HfO2 [Pca2_1], carbon–fluorine defect pair (C_O–F_O), in its lowest form at each charge by DFT-HSE06 (remark: not checked against measurements) => lowest principal value of the elastic dipole (positive if it expands the crystal) (charge -1, Fermi level at the valence band top) 3.4 eV, middle principal value of the elastic dipole (positive if it expands the crystal) (charge -1, Fermi level at the valence band top) 12.9 eV, highest principal value of the elastic dipole (positive if it expands the crystal) (charge -1, Fermi level at the valence band top) 14.6 eV
4H-SiC, selenium–vacancy defect pair (Se_Si–V_Si), in the lowest form on its migration path by DFT-PBEsol (remark: a rival form or path lies close; the supercell may bias an open shell's anisotropy; not checked against measurements) => lowest principal value of the elastic dipole (positive if it expands the crystal) (charge +1, Fermi level at the valence band top) -23.5 eV, middle principal value of the elastic dipole (positive if it expands the crystal) (charge +1, Fermi level at the valence band top) -4.6 eV, highest principal value of the elastic dipole (positive if it expands the crystal) (charge +1, Fermi level at the valence band top) 3.9 eV